First-principles data

Crystal, Space group, Theory, Remark, Result, expt.
NiP2, P-1, r²SCAN, -, calculated band gap 0.00 eV, NiP2 (C2/c): optical gap = 0.73 eV (298 K)
Li5Tm3Mg2N6, C2/m, r²SCAN, 4f moments left out, magnetization M 0.00 μ_B/atom, -
NaCuFe2S4, P1, r²SCAN, -, magnetization M 0.00 μ_B/atom, -
PrPt5, P6/mmm, GGA-PBE, -, G 73.5 GPa; Young's modulus of elasticity 194 GPa, -